A free-standing 1.16 nm thick (110) film of Al2Sc [Fd-3m] (9 atomic layers, both faces Al-terminated) was studied in DFT (r2SCAN) (remark: this method missed its lab check on elements' work functions), where its work function equals 4.42 eV.
Interstitial Pd in Dy2O3 [Ia-3] was studied in DFT (r2SCAN) (remark: the spin is unsure; a lower state may be missing; 4f moments left out), where its unpaired electrons (charge +4) equals 0.0, its unpaired electrons (charge +3) equals 1, its unpaired electrons (charge +1) equals 1, its unpaired electrons (charge 0) equals 0.0, its unpaired electrons (charge -2) equals 0.0 and its local moment on the Pd atom (charge +3, in its PAW sphere) equals 0.48 μB.
A surface Zr atom (bonded to 6 O, and to Cl of the adsorbate; 1.3 Å below the adsorbate-free surface's top heavy atom; one of 4 alike) beside reacted WCl6 (split into Cl5W (on O and Zr) and Cl (on Zr)) on bare monoclinic ZrO2(-111) (coverage 0.75 per nm²) was studied in r2SCAN ΔSCF on r2SCAN+rVV10 geometries (remark: its lab check passed, but had no case like this; other products may be lower; less sure for a transition metal in a compound), where its core-level Zr 3d5/2 binding-energy shift (relative to the substrate's own line) equals 0.00 eV, its initial-state part of the Zr 3d5/2 shift (relative to the substrate's own line) equals 0.02 eV and its final-state (screening) part of the Zr 3d5/2 shift (relative to the substrate's own line) equals -0.02 eV.
Within ωB97M-V/C-PCM//B3LYP-D4, the HF<sub>2</sub>⁻-mediated aqueous cleavage of the Ge-Ge bond of GeH-Ge at a cage corner, in a ten-atom germanium cluster model capped with H mimicking a (111) face (3 more waters included explicitly, 1 mol dm⁻³ etchant, proceeds directly with no adduct) (remark: this method missed its lab check; the change with temperature is unreliable; rough, as its top isn't a saddle; ωB97M-V's barriers for Ge and SiGe are far above those from measured etch rates) is found to have a log10 of the Eyring rate per bond in s⁻¹ (80 °C, 1 mol/L of etchant) of -10.9.
The band of the C-H stretch of CH bonded to two C and two Mo (the higher in wavenumber of 2 such; one mode per cell) at the reacting site after the step aniline → NHPh* + H* (aniline dissociates at a bond to H) on bare Mo(110) (1.1 nm² cell) was studied in rev-vdW-DF2 (remark: not checked against measurements; the product may have lower forms), where its infrared intensity (per cell, field normal to the surface) equals 0.3 km/mol.
Within r2SCAN on HSE06 geometries, the complex formed by substitutional yttrium on the aluminum site and a nitrogen-site vacancy (Y<sub>Al</sub>–V<sub>N</sub>) in wurtzite aluminium nitride (charge +2, spin 1/2, about Cs symmetry, nucleus: N with 4 Al at 1.85 to 1.94 Å, 1.85 Å from the atom with the most spin, mean of 2 alike) is found to have a quadrupole coupling eQVzz/h of ¹⁴N of 0.72 MHz and a net spin on the atom (in its Voronoi cell) of 0.018 electrons.
Within PBEsol on r2SCAN geometries, vacancy-mediated migration of zirconium in orthorhombic molybdenum hemicarbide [Pbcn] (on the Mo site, paired with a V_Mo, axes a < c < b) (remark: the same calculation in r2SCAN missed its lab check) is found to have an activation energy of diffusion at a fixed vacancy concentration of 2.68 eV.
the surface step Rh(CH<sub>2</sub>CHCH<sub>2</sub>)<sub>3</sub>* + H* → Rh(CH<sub>2</sub>CHCH<sub>2</sub>)<sub>2</sub>* + CH<sub>3</sub>CHCH<sub>2</sub>* on the (100) face of rhodium was studied in rev-vdW-DF2 (remark: the saddle is only one stage's, and another may be higher; the barrier may be far too high, as the path may not begin at the reactant's lowest pose; the path may not begin at the reactant's pose; DFT didn't follow the whole path; the saddle is mainly another motion than the bond's breaking), where its Rh-C distance in the transition state (breaking bond) equals 2.22 Å, its C-H distance in the transition state (forming bond) equals 1.26 Å, its magnitude of the transition state's imaginary frequency (rigid slab) equals 131 cm-1, its net Bader charge on the adsorbate in the transition state equals -0.30 e and its zero-point correction to the forward barrier equals 0.03 eV.
AlEt3 adsorbed on hydroxylated wurtzite ZnO(0001), with 5.6 bridging OH per nm² (not dissociated, surface concentration 0.92E14 cm-2) was studied in r2SCAN+rVV10 (remark: the slab has an unscreened polarization field; at best metastable, as a reacted form is lower in r2SCAN+rVV10; a bond of the surface opens), where its shortest bond from adsorbate Al to surface O equals 1.82 Å, its largest change in Al-C bond length on adsorption equals 0.066 Å and its largest change in C-H bond length on adsorption equals 0.016 Å.
BAs:Cd (F-43m, [Cd] = 2.3×10²¹ cm⁻³, 6.25% of the B sublattice) (neutral dopant in a -43m configuration, repeated periodically, cell clamped at the dopant-free r2SCAN lattice) was studied in DFT (r2SCAN) (remark: not checked against measurements), where its mean nearest-neighbor distance of Cd equals 2.392 Å, its displacement of Cd from the lattice site equals 0.00 Å and its mean nearest-neighbor distance of the replaced atom in the undoped host equals 2.072 Å.
Ru deposited on Ru(10-15) by thermal ALD, precursor Ru(Me-amd)2(CO)<sub>2</sub>, first co-reactant O<sub>2</sub>, second co-reactant H<sub>2</sub> (doses: 10 Pa for 2 s then 100 Pa for 10 s then 100 Pa for 10 s, with 5 s purges, Me-amd: N,N'-dimethylacetamidinate) was studied in a mean-field microkinetic model on r2SCAN+rVV10//rev-vdW-DF2 (worse than guessing on published processes) (remark: this model missed its lab check; every site acts as a step edge in the model; the precursor already loosens a ligand as it lands; the model has no sink for the precursor's carbon, so any that stays limits growth), where its lowest temperature of the ALD window (scanned from 50 to 400 °C) equals 150 °C.
Within rev-vdW-DF2 with HSE06 band edges, substitutional copper on the lanthanum site (Cu<sub>La</sub>) in A-lanthanum(III) oxide (each chemical potential set to the energy per atom of the pure element) (remark: not checked against measurements) is found to have a formation energy with Fermi level in mid gap of 7.16 eV and a most stable charge with Fermi level in mid gap of -2 e.